At the HSE06 level, the (110) face of tetragonal ScHfCo2 (P4/mmm) (6.6 Å slab) shows an electron work function of 4.28 eV.
According to r2SCAN, Ru substituting for Rh in BiRhF6 (R-3) (1 in 4) has a cell parameter a of 5.251 Å, a c lattice constant of 14.91 Å, an average bond length at the dopant site (6 nearest neighbors) of 1.996 Å and a lattice volume change on a per-atom basis of 0.509 %.
According to LDA, the neutral Ag vacancy (VAg) (site 2 of 4) in orthorhombic Ag5In2Sn (Pmmm) (32-atom simulation cell) (remark: doubtful: the k-mesh, or the interpolation on it, may be too coarse) has a density of states N(E) averaged over approximately EF ± 0.4 eV of 0.336 states/eV per atom.
According to r2SCAN, the (11-20) face of hexagonal Y2AuCuSi2 (P-6m2) (6.3 Å slab) has a calculated VBM–CBM gap of 0.00 eV.
According to r2SCAN, a neutral La-on-Pd antisite (LaPd) in triclinic LaPdAuSn2 (P-1) (30-atom simulation cell) has a density of states N(E) averaged over approximately EF ± 0.4 eV of 0.423 states/eV per atom.
At the HSE06 level, a neutral Cr-on-W antisite (CrW) (14-fold site) in tetragonal W8Cr (I4/mmm) (27-atom simulation cell) shows a density of states N(E) averaged over approximately EF ± 0.4 eV of 0.388 states/eV per atom.
According to PBEsol, a (110) film of VIrCuGa (about 10 Å thick, with Ag for the outermost Cu) has a mean NN distance of 2.493 Å, a thickness between the outermost atoms of 9.816 Å and a distance from a substituted site to the nearest host atom in the film of 2.659 Å.
At the HSE06 level, tetragonal CsKCa2Bi2 (P4mm) shows a calculated VBM–CBM gap of 1.41 eV.
At the HSE06 level, Cr on the Zr site (CrZr) (8-fold site) in D88 Zr5Si3 (1 out of 20) shows a substitution energy of 2.37 eV.
According to LDA, Ge substituting for P (next to 4 Ga) in InGa7P8 (I-4m2) (1 in 16) (remark: doubtful) has a net magnetic moment of the simulation cell (spin only) of 0.000 μB and a largest local magnetic moment (spin contribution) of 0.000 μB.
According to r2SCAN, monoclinic V2RuIrRh8 (C2/m) has a density of states N(E) averaged over approximately EF ± 0.4 eV of 0.886 states/eV per atom, a modulus of rigidity (Hill average) of 164.8 GPa, an aggregate Young's modulus Y (VRH) of 414.2 GPa, a mixing enthalpy with respect to Cmmm VIrRh4 and Cmmm VRuRh4 of -0.898 meV per atom, a Poisson's ratio νH in the Hill approximation of 0.257 and a polycrystalline longitudinal elastic wave velocity vl of 6.368 km s⁻¹.
According to PBEsol, the (110) face of orthorhombic IrGe (Pnma) (9.0 Å slab) has an electron work function of 4.73 eV.
According to r2SCAN, Mn on the Rh site (Mn_Rh) in cubic VRh3 (Pm-3m) (1 out of 24) has a density of states N(E) averaged over approximately EF ± 0.4 eV of 0.707 states/eV per atom, an electron spin polarization in an energy window around EF of -8.17 %, a net magnetic moment of the simulation cell (spin only) of 2.036 μB and a largest local magnetic moment (spin contribution) of 3.462 μB.
According to r2SCAN+SOC, a neutral Y vacancy (site 2 of 2) in Y6GaTe5 (C2/m) (36-atom cell, from the pure elements) (remark: doubtful: it includes the strain energy of another functional's geometry) has a ΔEf of 1.59 eV.
According to r2SCAN, Bi on the W site (BiW) in hP12-tungsten diboride (P63/mmc) (Bi doping level: 25%) has a density of states N(E) averaged over approximately EF ± 0.4 eV of 0.224 states/eV per atom.
At the r2SCAN level, monoclinic Mg2Pd3Pb (C2/m) shows a compression modulus of 106 GPa.
At the r2SCAN level, the neutral Ge vacancy (VGe) (site 2 of 7) in trigonal Sn5Ge7 (P3m1) (Sn-rich environment, 36 atoms per supercell) shows a ΔEf of 2.16 eV.
At the PBEsol level, Co substituting for Cu in Cu2CdGeTe4 (I-42m) (1 in 8) shows a calculated electronic gap between occupied and empty levels of 0.000 eV.
At the HSE03 level, the (100) face of monoclinic ordered Ga0.4Al0.6P (C2) (4.3 Å slab) shows an ionization potential of 5.98 eV.
According to r2SCAN+D3(BJ), monoclinic NbMo3S4Se4 (Cm) has an average interlayer distance d of 6.227 Å.
At the SevenNet-l3i5 (machine-learned potential) level, a neutral Hf vacancy in Hf2Mn3Ge (R-3m) (24-atom cell, from the pure elements) shows a ΔEf of 2.52 eV.
According to PBEsol, the (110) face of L21 ThAu2In (10.0 Å slab) has a γ_surf of 1.14 J m-2.
According to RS-DDH, S on the F site (SF) in cubic perovskite cesium strontium trifluoride (1 out of 21) (remark: doubtful) has a calculated widest band gap in the vicinity of the Fermi level of 4.603 eV.
At the LDA level, tetragonal ZrCrB (P4/nmm) shows a formation energy from the elements of -0.49 eV/atom.
At the optPBE-vdW level, Si on the Pd site (SiPd) in B2 PdAl (1 out of 16) shows a density of states N(E) averaged over approximately EF ± 0.4 eV of 0.308 states/eV per atom.
According to DD-RSH-CAM, Sb substituting for B in w-BN (P63mc) (1 in 24) has a calculated widest band gap in the vicinity of the Fermi level of 4.001 eV and a calculated electronic gap between occupied and empty levels of 2.642 eV. Measurements on undoped BN (hexagonal, P63/mmc) find a band gap of 6.4 eV (approximate).
According to r2SCAN+SOC, the neutral Ti vacancy (VTi) (site 2 of 5) in tetragonal Ti12ZnGa3 (P4/mmm) (32-atom simulation cell) has a density of states N(E) averaged over approximately EF ± 0.4 eV of 1.061 states/eV per atom.
At the r2SCAN level, Ta8Zn (I4/mmm) shows a density of states N(E) averaged over approximately EF ± 0.4 eV of 0.893 states/eV per atom.
At the r2SCAN level, monoclinic LaTl5Te4 (C2/m) shows an electron band mass of 0.43 m₀.
According to EAM (force field), monoclinic Au3Ag7 (C2/m) (remark: without LO-TO splitting) has a maximum zone-center phonon frequency (no LO-TO splitting) of 170 cm-1.
According to HSE06, wolframite indium orthoniobate has a calculated widest band gap in the vicinity of the Fermi level of 4.869 eV and a calculated electronic gap between occupied and empty levels of 4.869 eV.
At the LDA level, the (100) face of tetragonal CaRuCuSi2 (I-4m2) (11.9 Å slab) shows an electron work function of 4.21 eV.